Simulation summary

* AgAlSiTe₄ (space group I-4): TASK calculated electronic band gap 2.09 eV
* Li₂LaBiSe₄ (space group P2/m), substitutional Cl on the Se site (ClSe) (next to 2 Bi, 1 La and 3 Li), 1 in 16: DFT-HSE06 (remark: doubtful) substitutional energy 0.04 eV
* Sn₃GeSi₂ (space group Cm), neutral antisite Ge on the Sn sublattice (GeSn) (next to 1 Ge and 3 Sn), 36-atom cell: SG4 density of electronic states g(E) within roughly 0.4 eV on either side of the Fermi level 0.093 states/eV per atom
* SrZn₂InGa (space group I4mm), (100)-oriented surface, 6.6 Å film: PET-OMat-S (machine-learned potential) surface energy per unit area 0.68 J m-2
* Hf₃PtAl₃Ge₂ (space group P-62m), (10-10)-oriented surface, 11.7 Å film: r²SCAN+SOC workfunction 3.69 eV
* Ca₂Pt₂Cd (space group Immm), (010)-oriented surface, 11.6 Å film: DFT-HSE06 workfunction 3.23 eV
* Ir₆Al₂B, (111) film, about 9 Å thick (on the ordered crystal's own axes), with Cd for the outermost Al: HSEsol workfunction 5.29 eV
* CdIn4P4Se (space group R3m): DFT-r2SCAN hole effective mass mh* harmonically averaged over directions 0.190 mₑ
* LaSc₃Zn₄ (space group P4/mmm), substitutional Ta on the Sc site (TaSc) (site 2 of 3), 1 in 12: MS-B86bl (remark: doubtful: it includes the strain energy of another functional's geometry) substitutional energy 2.04 eV
* Pb4CdTe2S3 (space group Immm): DFT-r2SCAN hole effective mass mh* harmonically averaged over directions 0.171 mₑ
* Sc₄SbBi₃ (space group P2/c): PET-OMAD-S (machine-learned potential) bulk modulus B0 63 GPa
* MgIrP (space group P31m), neutral O interstitial, 27-atom cell: r²SCAN+rVV10 density of electronic states g(E) within roughly 0.4 eV on either side of the Fermi level 0.232 states/eV per atom